We ran vdW-DF-cx on a neutral missing F atom in trigonal K₂GeF₆ (27-atom cell) (remark: doubtful: differences from other cells or methods may come from unequal k-meshes, smearings or other settings) and found that its highest spin moment of any atom is 0.478 μ_B.
When the (101̄0) surface of Ti₂C (titanium carbide) [P3̄m1] (10.5 Å film) is calculated with DFT-PBEsol, the DOS within ~0.2 eV of E_F is 1.070 states/eV per atom.
When the (001) surface of TiAl2 [I41/amd] (18.1 Å film) is calculated with PET-MAD-S 1.6 (machine-learned potential), the surface energy σ is 1.68 J/m^2.
We ran SCAN+rVV10 on intermetallic Sc₃RhAu₂ [P4/mmm] and found that its DOS within ~0.4 eV of E_F is 0.561 states/eV per atom.
We ran hybrid DFT (HSE06) on Ca₂RuH₆ (calcium ruthenium hydride) [Fm3̄m] and found that its calculated minimum direct band gap is 3.911 eV.
When the (100) surface of LaPdZnGe₂ (lanthanum palladium zinc germanide) [I4̄m2] (4.2 Å film) is calculated with MS-PBEl, the DOS within ~0.2 eV of E_F is 0.331 states/eV per atom.
We ran DFT-PBEsol on intermetallic Sr₂Zn₃InAl₄ [P4̄m2] and found that its DOS within ~0.4 eV of E_F is 0.323 states/eV per atom.
When the (0001) surface of Ti3In2 [R-3m] (9.8 Å film) is calculated with DFT-PBEsol, the DOS within ~0.2 eV of E_F is 0.975 states/eV per atom, the spin polarization near the Fermi level is -10.14 % and the highest spin moment of any atom is 0.634 μ_B.
We ran r2SCAN+D3(BJ)-ATM on BaTeO₄ [P2₁/c] and found that its calculated largest E_g near the Fermi energy is 3.209 eV and its calculated occupied-unoccupied gap is 3.209 eV.
When a neutral Ru vacancy (8-fold site) in TiTaRu2 [Cmmm] (24-atom cell, from the pure elements) is calculated with DFT-PBEsol, the energy of formation is 1.99 eV.
We ran DFT (r2SCAN) on I substituting for Se in Hf₆PtSe₂ (hafnium platinum selenide) [P31m] (1 in 12) and found that its substitution energy is 2.62 eV.
We ran SevenNet-0 (machine-learned potential) on a neutral missing Al atom (8-fold site) in intermetallic NiRh₂Al₃ [P3̄m1] (36-atom cell, from the pure elements) and found that its energy of formation is 2.09 eV.
We ran GAM on the (010) surface of AuSnInSe₃ (gold tin indium selenide) [Cmcm] (13.9 Å film) and found that its ionization potential (IP) is 4.90 eV.
When the (110) surface of intermetallic Ti₃Rh₂Pd [P4/mmm] (4.1 Å film) is calculated with MS1 (remark: doubtful: it includes the strain energy of another functional's geometry), the surface energy σ is 1.95 J/m^2.
When SrScCuTe₃ (strontium scandium copper telluride) [Cmcm] is calculated with PBE0, the calculated bandgap is 1.59 eV.
When Sc3SiSe2 [C2/c] is calculated with PET-OMat-S (machine-learned potential) (remark: without LO-TO splitting), the highest Γ-point phonon frequency is 339 cm-1.
When the (110) surface of Mg5Ni [P4/mmm] (6.6 Å film) is calculated with DFT (r2SCAN), the surface energy σ is 0.94 J/m^2.
When Hg substituting for Ag in AgH₃NBr [P2₁/m] (1 in 8) is calculated with DFT (LDA), the M_tot per cell is 0.927 μ_B and the highest spin moment of any atom is 0.314 μ_B.
When the (110) surface of K₂MnH₆ (potassium manganese hydride) [Fm3̄m] (11.4 Å film) is calculated with MS0, the net magnetization is 0.33 μB per atom.
We ran hybrid DFT (HSE06) on the (100) surface of Hf6FeNi [I4/mmm] (4.5 Å film) and found that its calculated bandgap is 0.00 eV.
We ran DFT (r2SCAN) on SrCa₃Zr₄O₁₂ (strontium calcium zirconium oxide) [P4̄2m] (remark: doubtful: the cell and its end members may not have kept one structure) and found that its energy relative to the composition-weighted average of SrZrO₃ and CaZrO₃ in their I4/mcm forms is 2.184 meV/atom.
When a (100) thin film of intermetallic Ni₂AuGa (about 9 Å thick (on the ordered crystal's own axes), with Pd for the outermost Ni) is calculated with optB88-vdW, the work function is 4.52 eV.
We ran hybrid DFT (HSE06) on a neutral missing As atom (site 2 of 7) in In₂Ga₂Al₃As₇ (indium gallium aluminum arsenide) [Cm] (56-atom cell) and found that its calculated largest E_g near the Fermi energy is 0.212 eV and its calculated occupied-unoccupied gap is 0.000 eV.
We ran HISS on the (010) surface of Rb₂MgZn₂Se₄ (rubidium magnesium zinc selenide) [C2/m] (4.0 Å film) and found that its ionization potential (IP) is 5.60 eV.
We ran DFT (r2SCAN) on a neutral Ga vacancy (7-fold site) in Ni3Ga7 [Im-3m] (40-atom cell) and found that its mean outward relaxation of the nearest neighbours around the defect is -0.063 angstrom and its maximum host-atom displacement is 0.300 angstrom.
When the (010) surface of Ga₃NPAs [Imm2] (3.7 Å film) is calculated with hybrid DFT (HSE06), the electron affinity is 3.72 eV.
When the (001) surface of TiTa [P4/nmm] (12.9 Å film) is calculated with hybrid DFT (HSE06), the DOS within ~0.2 eV of E_F is 1.224 states/eV per atom.
When CsRb₃Li₄Si₂O₈ [P1] is calculated with SevenNet-0+D3(BJ) (machine-learned potential), the formation enthalpy is -2.32 eV per atom.
When a neutral missing Zn atom (site 2 of 3) in Mg₂Zn₃S₂Te₃ [Cm] (30-atom cell) is calculated with DFT-PBEsol (remark: doubtful: the moment doesn't fit the electron count, so bands are partly filled on this k-mesh), the M_tot per cell is 0.725 μ_B and the highest spin moment of any atom is 0.080 μ_B.
When intermetallic Au₇Bi [Fm3̄m] is calculated with OFR2, the DOS within ~0.4 eV of E_F is 0.333 states/eV per atom.
When neutral Au on the Ni site in intermetallic AuNiBi₂ [P3̄m1] (36-atom cell, from the pure elements) is calculated with PET-OMat-S (machine-learned potential), the energy of formation is 0.13 eV.
When intermetallic Fe₃NiGa₁₂ [Amm2] is calculated with MACE-MPA-0 (machine-learned potential), the G_Hill is 50.80 GPa, the Young's modulus (Voigt–Reuss–Hill average) is 128.6 GPa, the maximum zone-centre vibrational frequency of the computational cell is 315.3 cm-1, the energy relative to the composition-weighted average of NiGa₃ and FeGa₃ in their P42/mnm forms is -5.703 meV/atom, the Poisson's ratio (Voigt–Reuss–Hill average) is 0.266 and the longitudinal wave velocity of the polycrystalline aggregate is 4.796 km/s.